CH3C(C)CH3 on Si-terminated TaSi2(10-12) by rev-vdW-DF2 (remark: this method missed its lab check) → formation energy (against CH4(g) and H2(g)) 2.88 eV
the Al adatom on fcc Al(311), ideal cut by RPBE (remark: not checked against measurements) → formation energy (against the bulk) 0.19 eV
PCH3 adsorbed on the Cu(111) surface by r²SCAN+rVV10//rev-vdW-DF2 (remark: the same calculation in rev-vdW-DF2 missed its lab check) → formation energy (against CH4(g), PH3(g) and H2(g)) -0.54 eV
one N atom replacing one O atom in amorphous In-Ga-Zn oxide (In:Ga:Zn atomic ratio 2:1:2), on O site, pre-defect bond distances 1.96 Å to Zn and 2.10/2.18/2.33 Å to In, E_C − E_F = 0, w.r.t. ½N2 and ½O2 by DFT (r2SCAN) (remark: a learned potential made the glass; not checked against measurements, and a related check on crystals missed; one site in one model; may include the glass's own relaxation; includes a lasting rearrangement of the glass) → formation energy (charge +1) 4.75 eV
N on O's site in amorphous InGaZnO4, at an O site originally bonded to Ga at 1.89 Å, Zn at 1.95 Å, In at 2.12 Å, Fermi level at the conduction band minimum, against ½N2 and ½O2 by hybrid DFT (HSE06) (remark: a learned potential made the glass; not checked against measurements, and a related check on crystals missed; a single hole may be bound too weakly; one site in one model) → formation energy (charge 0) 4.74 eV
MoCp2 adsorbed on Mo(321) by optB88-vdW//rev-vdW-DF2 (remark: the same calculation in rev-vdW-DF2 missed its lab check) → formation energy (against Mo(s), CH4(g) and H2(g)) 7.67 eV
atomic silicon adsorbed on iridium (111) by RPBE//rev-vdW-DF2 (remark: the same calculation in rev-vdW-DF2 missed its lab check) → formation energy (against SiH4(g) and H2(g)) -1.20 eV
CCHCCHCHO adsorbed on Ru(0001) by r²SCAN+rVV10//rev-vdW-DF2 (remark: the same calculation in rev-vdW-DF2 missed its lab check) → formation energy (against CH4(g), H2O(g) and H2(g)) 5.05 eV
substitutional Cl on the O site in amorphous Ga-Zn-O (Ga:Zn = 1:5), O site, pre-defect bonds 1.80/1.82 Å to Ga and 1.96 Å to Zn, E_F = E_C, vs. ½Cl2 and ½O2 by HISS (remark: a learned potential made the glass; not checked against measurements; one site in one model; the ion has left its site, so it's more like an interstitial near a neutral vacancy; includes a lasting rearrangement of the glass) → formation energy (charge -1) 2.80 eV
interstitial hydrogen near the Si(001)/SiO2 interface (model 2), 0.1 Å into the Si from interface 2, bonded to 2 Si at charge +1, bonded to 1 Si at charge -1, Fermi level at the VBM of Si, against H2 molecules by hybrid DFT (HSE06) (remark: one site in one model; its depth differs with its charge; not checked against measurements) → formation energy (charge -1) 1.97 eV
Al(N(CH3)2) adsorbed on Al/Co-terminated CoAl(110) by rev-vdW-DF2 (remark: this method missed its lab check) → formation energy (against Al(s), CH4(g), NH3(g) and H2(g)) 0.00 eV
CH3N(C)CHCN(CH2)CH3 adsorbed on Co(0001) by rev-vdW-DF2 (remark: this method missed its lab check) → formation energy (against CH4(g), NH3(g) and H2(g)) 6.63 eV
CH3CC adsorbed on Ru/Si-terminated CsCl-type RuSi(110) by RPBE//rev-vdW-DF2 (remark: the same calculation in rev-vdW-DF2 missed its lab check) → formation energy (against CH4(g) and H2(g)) 4.54 eV
SiN(C(CH3)(NCH(CH3)2))(CH(CH3)2) on the Ni/Si-terminated NiSi(111) surface by optB88-vdW//rev-vdW-DF2 (remark: the same calculation in rev-vdW-DF2 missed its lab check) → formation energy (against CH4(g), NH3(g), SiH4(g) and H2(g)) 4.17 eV
O-vacancy defect in a-In-Ga-Zn-O of metal composition In:Ga:Zn = 1:4:1 (atomic), 7-site average, 1 In + 2 Ga around O, E_F = E_CBM, chemical potential from ½O2 by hybrid DFT (HSE06) (remark: a learned potential made the glass; not checked against measurements; some of its traps are shallow in r2SCAN, and may ionise in a larger cell) → formation energy (charge 0) 3.78 eV
B2 adsorbed on Al/Rh-terminated RhAl(110) by rev-vdW-DF2 (remark: this method missed its lab check) → formation energy (against BH3(g) and H2(g)) -0.60 eV
SiC adsorbed on Al-terminated Al3Ti(110) by rev-vdW-DF2 (remark: this method missed its lab check) → formation energy (against CH4(g), SiH4(g) and H2(g)) 1.21 eV
CH3N(CH)CH3 adsorbed on NiAl(110) exposing both Al and Ni atoms by r²SCAN+rVV10//rev-vdW-DF2 (remark: the same calculation in rev-vdW-DF2 missed its lab check) → formation energy (against CH4(g), NH3(g) and H2(g)) 3.21 eV
Ni(cyclo[C(CHCH3)CHCHCHCH])(EtCp) adsorbed on Ni-terminated δ-Ni2Si(100) (axes b < a < c) by optB88-vdW//rev-vdW-DF2 (remark: the same calculation in rev-vdW-DF2 missed its lab check) → formation energy (against Ni(s), CH4(g) and H2(g)) 11.07 eV
one F atom replacing one O atom in amorphous In-Ga-Zn oxide (In:Ga:Zn atomic ratio 4:1:1), on the oxygen site formerly bound to gallium at 1.98 Å, zinc at 2.05 Å and indium at 2.11 and 2.21 Å, Fermi energy at the conduction band edge, with respect to ½F2 and ½O2 by DD-PBE0 (remark: a learned potential made the glass; not checked against measurements; one site in one model; may include the glass's own relaxation) → formation energy (charge +1) -0.77 eV, formation energy (charge -1) 0.18 eV
substitutional F on the O site in amorphous Ga-Zn-O (Ga:Zn = 1:1), O site, pre-defect bonds 1.83/1.88 Å to Ga and 1.99 Å to Zn, E_F = E_C, vs. ½F2 and ½O2 by hybrid DFT (HSE06) (remark: a learned potential made the glass; not checked against measurements; one site in one model; includes a lasting rearrangement of the glass) → formation energy (charge -1) 0.03 eV
CH2CH adsorbed on the Ni(111) surface by r²SCAN+rVV10//rev-vdW-DF2 (remark: the same calculation in rev-vdW-DF2 missed its lab check) → formation energy (against CH4(g) and H2(g)) 1.97 eV
V_O near the Al2O3/GaN(0001) interface, 1.1 Å into amorphous Al2O3 from interface 2 (N face, (000-1), of GaN), site bonded to 3 Al, E_F at the GaN VBM, relative to O2 molecules by hybrid DFT (HSE06) (remark: one site in one model; a nearby site is lower; a lower state of another sort isn't counted; a lower structure may be missing; not checked against measurements) → formation energy (charge +2) 3.21 eV
CH3C(CH2)NH on Si-terminated NiSi2(111) by optB88-vdW//rev-vdW-DF2 (remark: the same calculation in rev-vdW-DF2 missed its lab check) → formation energy (against CH4(g), NH3(g) and H2(g)) 1.99 eV
CF3C(O)2CC(CF3)O adsorbed on the Rh(211) surface by RPBE//rev-vdW-DF2 (remark: the same calculation in rev-vdW-DF2 missed its lab check) → formation energy (against H2O(g), CH4(g), HF(g) and H2(g)) 13.61 eV
an N vacancy near the interface of Si3N4 on the polar faces of GaN, 3.7 Å into the amorphous Si3N4 from interface 1, the Ga face, (0001), of GaN against Si3N4, at a site bonded to 3 Si, Fermi level at the VBM of GaN, against N2 molecules by DFT (r2SCAN) (remark: one site in one model; includes a wider rearrangement of the stack; not checked against measurements) → formation energy (charge +1) -0.89 eV
CHCHCHCCH on Al-terminated RuAl(100) by rev-vdW-DF2 (remark: this method missed its lab check) → formation energy (against CH4(g) and H2(g)) 6.09 eV
Si-terminated MoSi2(10-11) slab (hexagonal bulk structure) with CHCHCCH adsorbed by optB88-vdW//rev-vdW-DF2 (remark: the same calculation in rev-vdW-DF2 missed its lab check) → formation energy (against CH4(g) and H2(g)) 3.94 eV
interstitially incorporated O2 molecule in amorphous-phase In2O3, site next to a void, relaxing at q = 0 to triplet O2 with no O–metal bonds, Fermi level at the CBM, referenced to gas-phase O2 by DD-PBE0 (remark: a learned potential made the glass; not checked against measurements, and a related check on crystals missed; without dispersion; one site in one model) → formation energy (charge 0) 0.97 eV, formation energy (charge -1) 1.12 eV
interstitial Cl in amorphous In-Zn oxide (In:Zn = 1:5), at a site where it rests at charge -1 as a chloride ion, with Cl bonded to Zn at 2.29 Å, In at 2.73 Å, Fermi level at the conduction band minimum, against ½Cl2 by DD-PBE0 (remark: a learned potential made the glass; not checked against measurements; one site in one model; includes a lasting rearrangement of the glass) → formation energy (charge -1) -1.62 eV
substitutional N on the O site in amorphous In-Zn-O (In:Zn = 1:3), on a fourfold O site with Zn (1.92, 2.15 Å) and In (2.17, 2.43 Å) neighbors in the pristine host, Fermi energy at the conduction band edge, with respect to ½N2 and ½O2 by DD-PBE0 (remark: a learned potential made the glass; not checked against measurements, and a related check on crystals missed; one site in one model; includes a lasting rearrangement of the glass) → formation energy (charge -1) 3.61 eV
one added water molecule (whole or as two hydroxyls) in amorphous In-Zn oxide (In:Zn = 2:1), at a site beside a void where it rests at charge 0 as two hydroxyls, with O bonded to In at 2.19 Å, In at 2.22 Å, In at 2.29 Å, and O bonded to In at 2.14 Å, In at 2.22 Å, In at 2.50 Å, Fermi level at the conduction band minimum, against water vapour by hybrid DFT (HSE06) (remark: a learned potential made the glass; not checked against measurements, and a related check on crystals missed; without dispersion; one site in one model) → formation energy (charge 0) -0.63 eV